Within r²SCAN, an As dangling bond (backed by one Al, one Ga and one In) with added F near the interface of Al2O3 on As-terminated In0.5Ga0.5As(001) (site in In0.5Ga0.5As, distance to interface 2 = 0.8 Å, lower (001) face with As termination, next to Al2O3) (remark: one site in one model; the defect moves or rebonds away from this site; the site was built around H, so may be tight; a lower structure may be missing; the passivant doesn't stay bonded at the defect; not checked against measurements) is found to have a binding energy (positive if bound) relative to interstitial F 8.6 Å into the In0.5Ga0.5As (Fermi level at the VBM of In0.5Ga0.5As) of 1.23 eV and a binding energy (positive if bound) relative to interstitial F 8.6 Å into the In0.5Ga0.5As (Fermi level at mid-gap of In0.5Ga0.5As) of 1.33 eV.